r2SCAN with HSE06 band edges predicts that ScPd3/AlGaN2 (000-1) (remark: this method failed its lab check) has an n-type Schottky barrier of 0.47 eV and a p-type Schottky barrier of 3.71 eV.
r2SCAN+rVV10 with HSE06 band edges predicts that the Pt (111)/YAlO3 (001) (orthorhombic perovskite structure) interface has an n-type Schottky barrier of 4.16 eV.
r2SCAN+rVV10 predicts that P42/mnm IrO2(100) on F-43m InAs(110) has a shortest interfacial contact distance of 1.92 angstrom and an interface dipole barrier of 1.41 eV.
r2SCAN with HSE06 band edges predicts that TaSi2/Si (001), with Li segregated at the interface (remark: this method failed its lab check) has an n-type Schottky barrier of 0.41 eV and a p-type Schottky barrier of 0.70 eV.
r2SCAN+rVV10 gives Al(001) on V-ended V2AlC(0001) (211 MAX structure) (remark: this method failed its lab check) an ideal work of separation of 4.34 J m⁻², a metal–substrate work of adhesion Wa (not exceeding 2σ_metal) of 2.39 J m⁻² and a contact angle (CA) of 0 degrees.
r2SCAN gives RhPb2/ZnO (10-10) an interfacial energy γ of 0.85 J m⁻².
r2SCAN with hybrid band edges predicts that GaN covered by amorphous Nd0.6Ta0.4O1.16N0.5 (remark: a learned potential made the glass; this method failed a lab check: barrier for electrons; 4f levels left out) has an electron injection barrier of 1.151 eV.
r2SCAN+rVV10 gives a film of tetragonal BaO2 (001) on rhombohedral MoS2 (0001) an ideal work of separation of 0.40 J m⁻², a shortest interfacial contact distance of 2.99 angstrom and an interface dipole barrier of -0.42 eV.
r2SCAN+rVV10 with HSE06 band edges predicts that the hexagonal SrAg5 (11-21)/monoclinic ZrS3 (001) interface (remark: this method failed a lab check: a barrier's change between two metals on one substrate) has an n-type Schottky barrier of 0.32 eV and a p-type Schottky barrier of 1.65 eV.
r2SCAN+rVV10 gives a film of orthorhombic ScAlN2 (010) [wurtzite (10-10)] on tetragonal ZrO2 (001) an ideal work of separation of 2.07 J m⁻², a shortest interfacial contact distance of 2.06 angstrom and an interface dipole barrier of -1.94 eV.
r2SCAN+rVV10 with HSE06 band edges gives the tetragonal TiH2 (101)/tetragonal BiOF (001) interface (remark: this method failed a lab check: a barrier's change between two metals on one substrate) a p-type Schottky barrier of 4.10 eV.
r2SCAN+rVV10 gives a film of orthorhombic CrSBr (001) on tetragonal AgAlS2 (101) an ideal work of separation of 0.18 J m⁻², a shortest interfacial contact distance of 3.33 angstrom and an interface dipole barrier of -0.09 eV.
a dielectric-dependent hybrid with spin–orbit coupling predicts that the PbHfxTi1−xO3 (x = 0.75)/LaxBi1−xScO3 (x = 0.5) interface, (001) orientation, at the in-plane lattice constant of PbHf0.75Ti0.25O3 has an Ev(PbHf0.75Ti0.25O3) - Ev(La0.5Bi0.5ScO3) of 0.081 eV, a computed band gap of PbHf0.75Ti0.25O3 of 3.374 eV and a computed band gap of La0.5Bi0.5ScO3 of 3.849 eV.
r2SCAN with HSE06 band edges predicts that Nb2Se3 on Cd2SeTe(110) (remark: this method failed its lab check) has an n-type Schottky barrier of 0.32 eV and a p-type Schottky barrier of 0.78 eV.
r2SCAN+rVV10 gives the Ti (0001)/CaF2 (111) (fluorite structure) interface (remark: this method failed a lab check: a work of adhesion's change between two substrates) an ideal work of separation of 0.84 J m⁻², a metal–substrate work of adhesion Wa (not exceeding 2σ_metal) of 0.84 J m⁻² and a contact angle (CA) of 131 degrees.
r2SCAN predicts that Zr5Si3/Si (001), with Te segregated at the interface has an interfacial energy γ of 0.91 J m⁻².